According to r2SCAN+U shifted to the HSE06 gap, CrPaSi2O8 (I-4m2) has a static refractive index n(0) of 2.00, a high-frequency dielectric constant of 4.01, an optical constant n at 589 nm of 2.07, a zero-frequency electronic birefringence Δn(0) of 0.007, a birefringence at 589 nm of 0.032 and an Abbe no. of 17.
According to r²SCAN, KCa3RhO6 (potassium calcium rhodium oxide) (R-3c) has an energy above the convex hull of 72 meV per atom, a cohesion energy of 4.90 eV atom⁻¹ and a mass density of 4.13 g cm⁻³.
At the r²SCAN level, V12PdGe3 (Pmmm) shows a calculated bandgap of 0.00 eV.
At the r²SCAN level, Sc4CoNi intermetallic (C2/c) shows an orbital-resolved DOS at E_F for Sc 3d (eV⁻¹ per Sc atom) of 0.77, an orbital-resolved DOS at E_F for Co 3d (eV⁻¹ per Co atom) of 0.28 and an orbital-resolved DOS at E_F for Ni 3d (eV⁻¹ per Ni atom) of 0.29.